Computed values

According to PET-OMAD-S+D3(BJ) (machine-learned potential), InGaSb2 (Ima2) has a shear modulus (Hill average) of 23.11 GPa, a Young's modulus (Hill average) of 60.02 GPa, a highest zone-centre vibration of the computed cell of 211.6 cm⁻¹, an energy relative to the P-4m2 order of 3.484 meV/atom, a Poisson's ratio (Hill average) of 0.299 and a Vickers hardness (empirical estimate) of 3.489 GPa.
At the DFT-PBE level, rock-salt LaN (Fm-3m) shows a shear modulus (Hill average) of 66.88 GPa, a Young's modulus (Hill average) of 169.6 GPa, an elastic constant C11 of 202.7 GPa, an elastic constant C12 of 81.60 GPa, an elastic constant C44 of 71.49 GPa and a Poisson's ratio (Hill average) of 0.268.